DFT results

- breakup of the free B(CF3)⁺ cation into a neutral B atom and the fragment ion CF3⁺: ωB97M-V//ωB97X-D3(BJ) (remark: not checked against measurements) dissociation energy D_0 2.20 eV
- gas-phase dissociation AsCl2(NHMe)⁺ → AsCl2⁺ + NHMe: ωB97M-V//ωB97X-D3(BJ) (remark: not checked against measurements; the ion is at best metastable) dissociation energy D_0 2.41 eV